4H-silicon carbide (#186), Va_C–Sc_Si pair, 4H polytype, charge -2, spin 1/2, on the hexagonal site of C and the quasi-cubic site of Si, about Cs symmetry, nucleus: Si with 4 C at 1.85 to 1.89 Å, 5.25 Å from the atom with the most spin, mean of 2 alike by PBEsol on HSE06 geometries (remark: the isotropic part lacks core polarization) => isotropic ²⁹Si hyperfine coupling a -10.5 MHz, axial ²⁹Si hyperfine coupling b (A∥ = a + 2b) -1.09 MHz
(2×1) Si(001) with H termination everywhere else, band of the rock of SiH3 bonded to Si (mixed with the motion of the slab's own bonds; Si-Cl stretch of Cl bonded to Si; 2 modes per cell) at the reacting site after the step SiH3Cl(g) → SiH3* + Cl* (at the two atoms of one dimer (bare Si and bare Si)), 2.4 nm² supercell by r²SCAN+rVV10 (remark: not checked against measurements; the product may have lower forms) => infrared intensity (per cell, field normal to the surface) 10 km/mol
baddeleyite-type hafnium oxide, Va_Hf–W_Hf pair, M_tot = 0 μ_B at q = -2, M_tot = 1 μ_B at q = -3 by DFT-HSE06 => transition level above valence band (-2/-3) 3.96 eV, transition level below conduction band (-2/-3) 1.76 eV
zinc-blende GaAs (F-43m), Be on Ga's site next to a vacancy of As, net spin 1 μB at charge -1 and 0 μB at charge -2 by HISS (remark: one charge is never the lowest (negative U); the pair isn't bound at some charges) => mass-weighted displacement ΔQ between the charge states (-1/-2) 9.47 amu^½ Å, largest displacement of an atom between the charge states (-1/-2) 0.89 Å
a rearranged form of amorphous Si3N4 with F and NH, after adsorbing 0.9 HF per nm², 1.16 nm² cell by r²SCAN+rVV10 (remark: a rebuilt layer, which a real surface needn't reach; one patch of a glass that a learned potential made) => mean Bader charge (added H bonded to 1 N) 0.41 e, mean H-N bond length (added H bonded to 1 N) 1.014 Å
bare bixbyite In2O3(111), recoil ejection of In from the surface, PKA: In with 5 In–O bonds to the surface, depth from topmost atom: 0.87 Å, direction: outward normal, cell: 1.78 nm², temperature: 0 K by r²SCAN molecular dynamics (remark: not checked against measurements) => outward kinetic energy left to the In once it has escaped (estimated after a recoil of 17 eV) 2.00 eV
cleavage by aqueous H3PO4 of the Ta–N bond in a TaO(OH)2-NHTaO(OH)2 cluster modeling the oxidized surface of tantalum nitride, with 3 extra explicit water molecules and 1 M etchant, route where the new group first attaches to the metal by PBE0-D3(BJ)/SMD//B3LYP-D4 (remark: this method missed its lab check; another path, with a much lower barrier, may be taken instead; rough, as its top isn't a saddle; the metal has fewer neighbors than in many solids, so may react far more easily than its film; the metal may hold too few waters; ωB97M-V's barriers on metals are below measured ones; forms with a further bridge, which can be much lower, were left out) => Gibbs energy barrier at 25 °C (largest rise from the reactants or any minimum reached first) 38.2 kJ/mol, log10 of the Eyring rate per bond in s⁻¹ (25 °C, 1 mol/L of etchant) 6.1
α-cristobalite SiO2(101) surface with 4.9 single silanol groups per nm², O atom (in C5H5FeO3; bonded to 2 O) of the adsorbed product of the step O-Fe(C5H5)* + O3 → O-Fe(C5H5O3)* (earlier: FeCp2 binds at O-H and loses Cp as CpH), coverage = 0.61/nm2 by r²SCAN+rVV10 (remark: the product may have lower forms) => shortest bond length O-O 1.44 Å, longest bond length O-O 1.45 Å, height above the adsorbate-free surface's top heavy atom 3.1 Å